Simulation summary

| Crystal | Case | Theory | Remark | Result |
|---|---|---|---|---|
| low-density amorphous InGaZnO4 (4.75 g/cm³) | O atom (neighbours Zn at 2.05 Å (which has 5 O), In at 2.18 Å (5 O), In at 2.21 Å (6 O), In at 2.31 Å (6 O)), sample from quench run 1, no defects, structurally rearranged to lower energy, line broadening of 1 eV, absolute energy scale set by the measured peak of ZnO | r²SCAN with half a core hole | such values missed their lab check; a learned potential made the glass | E_onset (O K-edge, σ = 0.25 Mb) 531.28 eV; absorption-weighted mean photon energy ⟨E⟩ at the O K edge from 528 to 548 eV 538.30 eV; O K-edge XAS peak position (1st of 2 peaks) 533.4 eV; energy of the 2nd of 2 peaks in the O K-edge XANES 538.9 eV |
| amorphous oxide with a metal composition of In:Ga:Zn = 2:1:2 | O atom (neighbours In at 2.09 Å (which has 5 O), In at 2.15 Å (6 O), In at 2.24 Å (6 O)), pristine, quenched model 3, 1 eV broadening, energies calibrated against the measured ZnO peak | LAK with a full core hole on r²SCAN geometries | such values missed their lab check; a learned potential made the glass | E_onset (O K-edge, σ = 0.25 Mb) 531.12 eV; absorption-weighted mean photon energy ⟨E⟩ at the O K edge from 528 to 548 eV 537.93 eV; O K-edge XAS peak position (1st of 2 peaks) 533.6 eV; energy of the 2nd of 2 peaks in the O K-edge XANES 536.9 eV |
| In2O3 in the amorphous phase | O atom (neighbours In at 2.02 Å (which has 5 O), In at 2.15 Å (6 O), In at 2.17 Å (5 O)), pristine, quenched model 2, 1 eV broadening, energies calibrated against the measured ZnO peak | LAK with a full core hole on r²SCAN geometries | such values missed their lab check; a learned potential made the glass | E_onset (O K-edge, σ = 0.25 Mb) 531.15 eV; absorption-weighted mean photon energy ⟨E⟩ at the O K edge from 528 to 548 eV 538.10 eV; O K-edge XAS peak position (1st of 3 peaks) 533.3 eV; energy of the 2nd of 3 peaks in the O K-edge XANES 537.4 eV; photon energy at the 3rd of 3 O K-edge absorption maxima 539.8 eV |
| a-In-Zn-O (cation ratio In:Zn = 1:3) | O atom (of those within 4 Å) whose 1s level changes most at an O vacancy (charge +2) | r²SCAN with half a core hole | such values missed their lab check; a learned potential made the glass; some sites include a lasting rearrangement of the glass | mean of 16 site-resolved O K-edge NEXAFS onsets (threshold of 0.25 Mb, spectra broadened by 1 eV and calibrated to the experimental peak of ZnO) 531.26 eV; onset energy E_onset of the O K absorption edge at 0.25 Mb (smallest of 16 site values, 1 eV broadening, calibrated against the measured ZnO peak) 530.68 eV; photon energy at which the O K-edge absorption cross-section rises to 0.25 Mb (highest of 16 sites, 1 eV broadening, calibrated on the experimental ZnO peak) 531.65 eV; 1σ spread in the O K-edge onset energy across 16 sites 0.27 eV; photon energy at which the O K-edge cross-section first reaches 0.25 Mb, averaged over the 4 sites bonded to 2 In and 2 Zn (1 eV broadening, calibrated to the measured ZnO peak) 531.22 eV; photon energy at which the O K-edge cross-section first reaches 0.25 Mb, averaged over the 6 sites bonded to 1 In and 3 Zn (1 eV broadening, calibrated to the measured ZnO peak) 531.44 eV |
| amorphous oxide with a metal composition of In:Ga:Zn = 3:1:2 | O atom (of a hydroxyl; neighbours Zn at 1.99 Å (which has 5 O), In at 2.21 Å (6 O), In at 2.45 Å (6 O); H at 0.967 Å; 0.97 Å from the defect) at interstitial H (charge +1; as a hydroxyl; nearest metals Zn at 2.5 Å, Ga at 2.5 Å, In at 2.6 Å, In at 2.8 Å and In at 2.9 Å), convolved with a 1 eV broadening function, energies calibrated on the observed peak of ZnO | r²SCAN with half a core hole | such values missed their lab check; a learned potential made the glass | E_onset (O K-edge, σ = 0.25 Mb) 533.63 eV; absorption-weighted mean photon energy ⟨E⟩ at the O K edge from 528 to 548 eV 539.97 eV; O K-edge XAS peak position (1st of 4 peaks) 536.6 eV; energy of the 2nd of 4 peaks in the O K-edge XANES 538.3 eV; photon energy at the 3rd of 4 O K-edge absorption maxima 544.9 eV; oxygen K-edge absorption peak energy (4th of 4 peaks) 547.0 eV |
| amorphous In-Ga-Zn oxide (In:Ga:Zn = 2:1:1) | O atom (neighbours In at 2.07 Å (which has 5 O), In at 2.15 Å (6 O), In at 2.17 Å (5 O)), defect-free, quenched sample 2, 1 eV broadening, energy scale calibrated to ZnO's measured peak | r²SCAN with half a core hole | such values missed their lab check; a learned potential made the glass | E_onset (O K-edge, σ = 0.25 Mb) 530.99 eV; absorption-weighted mean photon energy ⟨E⟩ at the O K edge from 528 to 548 eV 538.22 eV; O K-edge XAS peak position (1st of 3 peaks) 533.5 eV; energy of the 2nd of 3 peaks in the O K-edge XANES 538.5 eV; photon energy at the 3rd of 3 O K-edge absorption maxima 543.3 eV |
| amorphous In-Ga-Zn oxide (In:Ga:Zn = 10:1:1) | O atom (neighbours In at 2.15 Å (which has 6 O), In at 2.22 Å (6 O), In at 2.26 Å (6 O), In at 2.34 Å (5 O); 3.87 Å from the defect) at an O vacancy (charge +2; the missing O was bonded to 3 In and 1 Zn; nearest metals In at 2.5 Å, In at 2.5 Å, In at 2.6 Å, Zn at 2.7 Å and In at 3.3 Å), 1 eV broadening, energy scale calibrated to ZnO's measured peak | LAK with a full core hole on r²SCAN geometries | such values missed their lab check; a learned potential made the glass | E_onset (O K-edge, σ = 0.25 Mb) 531.57 eV; absorption-weighted mean photon energy ⟨E⟩ at the O K edge from 528 to 548 eV 537.86 eV; O K-edge XAS peak position (1st of 3 peaks) 533.3 eV; energy of the 2nd of 3 peaks in the O K-edge XANES 537.9 eV; photon energy at the 3rd of 3 O K-edge absorption maxima 546.2 eV |
| amorphous In-Ga-Zn oxide (In:Ga:Zn = 1:1:4) | O atom (neighbours Ga at 1.86 Å (which has 4 O), Zn at 2.07 Å (4 O), Zn at 2.09 Å (4 O), In at 2.19 Å (5 O); 2.15 Å from the defect) at an O vacancy (charge 0; the missing O was bonded to 1 In, 1 Ga and 1 Zn; nearest metals In at 1.9 Å, Zn at 2.0 Å, Ga at 2.0 Å, Zn at 3.2 Å and Zn at 3.3 Å), 1 eV broadening, energy scale calibrated to ZnO's measured peak | r²SCAN with a full core hole | such values missed their lab check; a learned potential made the glass; it may ionize in a larger cell | E_onset (O K-edge, σ = 0.25 Mb) 531.79 eV; absorption-weighted mean photon energy ⟨E⟩ at the O K edge from 528 to 548 eV 538.74 eV; O K-edge XAS peak position (1st of 3 peaks) 533.6 eV; energy of the 2nd of 3 peaks in the O K-edge XANES 538.3 eV; photon energy at the 3rd of 3 O K-edge absorption maxima 542.3 eV |
| amorphous oxide with a metal composition of In:Ga:Zn = 1:3:2 | O atom (of a hydroxyl; neighbours Zn at 2.00 Å (which has 4 O), Zn at 2.06 Å (4 O), In at 2.26 Å (5 O); H at 1.000 Å; 1.0 Å from the defect) at interstitial H (charge +1; as a hydroxyl; nearest metals Zn at 2.5 Å, In at 2.5 Å, Ga at 2.5 Å, Zn at 2.6 Å and In at 2.7 Å), convolved with a 1 eV broadening function, energies calibrated on the observed peak of ZnO | r²SCAN with a full core hole | such values missed their lab check; a learned potential made the glass | E_onset (O K-edge, σ = 0.25 Mb) 533.15 eV; absorption-weighted mean photon energy ⟨E⟩ at the O K edge from 528 to 548 eV 539.79 eV; O K-edge XAS peak position (1st of 3 peaks) 534.2 eV; energy of the 2nd of 3 peaks in the O K-edge XANES 537.1 eV; photon energy at the 3rd of 3 O K-edge absorption maxima 540.5 eV |
| a-In-Ga-O (cation ratio In:Ga = 3:1) | O atom (neighbours In at 2.12 Å (which has 5 O), In at 2.15 Å (5 O), In at 2.20 Å (5 O), In at 2.27 Å (6 O)), pristine, quenched model 4, 1 eV broadening, energies calibrated against the measured ZnO peak | r²SCAN with half a core hole | such values missed their lab check; a learned potential made the glass | E_onset (O K-edge, σ = 0.25 Mb) 531.62 eV; absorption-weighted mean photon energy ⟨E⟩ at the O K edge from 528 to 548 eV 538.33 eV; O K-edge XAS peak position (1st of 3 peaks) 533.2 eV; energy of the 2nd of 3 peaks in the O K-edge XANES 535.9 eV; photon energy at the 3rd of 3 O K-edge absorption maxima 538.7 eV |
| Ga2O3 in the amorphous phase | O atom (neighbours Ga at 1.85 Å (which has 4 O), Ga at 1.87 Å (5 O), Ga at 1.90 Å (5 O)), pristine, quenched model 4, 1 eV broadening, energies calibrated against the measured ZnO peak | r²SCAN with half a core hole | such values missed their lab check; a learned potential made the glass | E_onset (O K-edge, σ = 0.25 Mb) 533.00 eV; absorption-weighted mean photon energy ⟨E⟩ at the O K edge from 528 to 548 eV 539.81 eV; O K-edge XAS peak position (1st of 2 peaks) 535.1 eV; energy of the 2nd of 2 peaks in the O K-edge XANES 539.6 eV |
| amorphous oxide with a metal composition of In:Ga:Zn = 5:1:3 | O atom (neighbours Zn at 1.88 Å (which has 4 O), Ga at 1.90 Å (4 O), Zn at 1.96 Å (4 O), Zn at 2.04 Å (4 O)), pristine, quenched model 2, 1 eV broadening, energies calibrated against the measured ZnO peak | r²SCAN with half a core hole | such values missed their lab check; a learned potential made the glass | E_onset (O K-edge, σ = 0.25 Mb) 533.13 eV; absorption-weighted mean photon energy ⟨E⟩ at the O K edge from 528 to 548 eV 539.29 eV; O K-edge XAS peak position (1st of 2 peaks) 536.3 eV; energy of the 2nd of 2 peaks in the O K-edge XANES 544.8 eV |
| amorphous oxide with a metal composition of In:Ga:Zn = 3:1:1 | O atom (neighbours Ga at 1.91 Å (which has 5 O), Ga at 2.08 Å (5 O), In at 2.18 Å (6 O), In at 2.19 Å (6 O)), pristine, quenched model 1, 1 eV broadening, energies calibrated against the measured ZnO peak | r²SCAN with a full core hole | such values missed their lab check; a learned potential made the glass | E_onset (O K-edge, σ = 0.25 Mb) 532.55 eV; absorption-weighted mean photon energy ⟨E⟩ at the O K edge from 528 to 548 eV 538.48 eV; O K-edge XAS peak position (1st of 2 peaks) 534.5 eV; energy of the 2nd of 2 peaks in the O K-edge XANES 539.0 eV |
| amorphous oxide with a metal composition of In:Ga:Zn = 1:3:6 | O atom (of a hydroxyl; neighbours Ga at 1.91 Å (which has 5 O), In at 2.23 Å (6 O), Zn at 2.24 Å (6 O); H at 0.994 Å; 0.99 Å from the defect) at interstitial H (charge +1; as a hydroxyl; nearest metals Ga at 2.3 Å, Zn at 2.5 Å, In at 2.6 Å, In at 2.9 Å and Ga at 2.9 Å), convolved with a 1 eV broadening function, energies calibrated on the observed peak of ZnO | LAK with a full core hole on r²SCAN geometries | such values missed their lab check; a learned potential made the glass | E_onset (O K-edge, σ = 0.25 Mb) 533.77 eV; absorption-weighted mean photon energy ⟨E⟩ at the O K edge from 528 to 548 eV 539.82 eV; O K-edge XAS peak position (1st of 2 peaks) 537.2 eV; energy of the 2nd of 2 peaks in the O K-edge XANES 539.1 eV |
| amorphous oxide with a metal composition of In:Ga:Zn = 4:2:3 | O atom (of those within 4 Å) whose 1s level changes most at an O vacancy (charge 0) | r²SCAN with a full core hole | such values missed their lab check; a learned potential made the glass; some sites may ionize in a larger cell; some sites include a lasting rearrangement of the glass | mean of 15 site-resolved O K-edge NEXAFS onsets (threshold of 0.25 Mb, spectra broadened by 1 eV and calibrated to the experimental peak of ZnO) 531.43 eV; onset energy E_onset of the O K absorption edge at 0.25 Mb (smallest of 15 site values, 1 eV broadening, calibrated against the measured ZnO peak) 530.86 eV; photon energy at which the O K-edge absorption cross-section rises to 0.25 Mb (highest of 15 sites, 1 eV broadening, calibrated on the experimental ZnO peak) 532.35 eV; 1σ spread in the O K-edge onset energy across 15 sites 0.40 eV; center of gravity of the O K-edge absorption from 528 to 548 eV (mean of 15 sites, 1 eV broadening, energy scale calibrated to the measured ZnO peak) 538.45 eV; lowest O K-edge XAS centroid among 15 sites (528–548 eV window, 1 eV broadening, aligned to the experimental peak of ZnO) 538.00 eV |
| a-In-Ga-O (cation ratio In:Ga = 1:1) | random O atom, defect-free | r²SCAN with half a core hole | such values missed their lab check; a learned potential made the glass | mean of 32 site-resolved O K-edge NEXAFS onsets (threshold of 0.25 Mb, spectra broadened by 1 eV and calibrated to the experimental peak of ZnO) 531.98 eV; onset energy E_onset of the O K absorption edge at 0.25 Mb (smallest of 32 site values, 1 eV broadening, calibrated against the measured ZnO peak) 530.78 eV; photon energy at which the O K-edge absorption cross-section rises to 0.25 Mb (highest of 32 sites, 1 eV broadening, calibrated on the experimental ZnO peak) 532.90 eV; 1σ spread in the O K-edge onset energy across 32 sites 0.53 eV; photon energy at which the O K-edge cross-section first reaches 0.25 Mb, averaged over the 7 sites bonded to 2 In and 1 Ga (1 eV broadening, calibrated to the measured ZnO peak) 531.68 eV; photon energy at which the O K-edge cross-section first reaches 0.25 Mb, averaged over the 6 sites bonded to 2 In and 2 Ga (1 eV broadening, calibrated to the measured ZnO peak) 532.27 eV |
| amorphous oxide with a metal composition of In:Ga:Zn = 5:1:6 | O atom (neighbours Ga at 1.94 Å (which has 5 O), Zn at 1.99 Å (5 O), In at 2.07 Å (6 O), In at 2.20 Å (5 O)), sample from quench run 3, no defects, structurally rearranged to lower energy, line broadening of 1 eV, absolute energy scale set by the measured peak of ZnO | r²SCAN with half a core hole | such values missed their lab check; a learned potential made the glass | E_onset (O K-edge, σ = 0.25 Mb) 532.07 eV; absorption-weighted mean photon energy ⟨E⟩ at the O K edge from 528 to 548 eV 538.93 eV; O K-edge XAS peak position (1st of 2 peaks) 534.0 eV; energy of the 2nd of 2 peaks in the O K-edge XANES 538.2 eV |
| a-In-Zn-O (cation ratio In:Zn = 1:1) | O atom (neighbours Zn at 1.94 Å (which has 3 O), Zn at 2.03 Å (4 O), Zn at 2.04 Å (4 O), In at 2.10 Å (5 O); 1.7 Å from the defect) at an O vacancy (charge +2; the missing O was bonded to 1 In and 3 Zn; nearest metals Zn at 2.0 Å, Zn at 2.2 Å, Zn at 2.5 Å, In at 2.6 Å and Zn at 3.4 Å), convolved with a 1 eV broadening function, energies calibrated on the observed peak of ZnO | LAK with a full core hole on r²SCAN geometries | such values missed their lab check; a learned potential made the glass | E_onset (O K-edge, σ = 0.25 Mb) 531.91 eV; absorption-weighted mean photon energy ⟨E⟩ at the O K edge from 528 to 548 eV 538.47 eV; O K-edge XAS peak position (1st of 3 peaks) 533.6 eV; energy of the 2nd of 3 peaks in the O K-edge XANES 536.2 eV; photon energy at the 3rd of 3 O K-edge absorption maxima 539.0 eV |